Calculated properties

## NbV2CrN4 [Cmmm]
RPA@PBEsol results
remark: doubtful: it includes the strain energy of another functional's geometry
formation enthalpy: -0.82 eV/atom

## Nb3AlN2 [P63/mmc], -3% (0001) biaxial strain
HISS results
electronic DOS in a window of about ±0.4 eV centered on the Fermi energy: 0.429 states/eV per atom
energy difference ΔE with respect to the unstrained lattice: 5.225 meV atom⁻¹
avg. in-plane stress (+ = tension): -0.955 GPa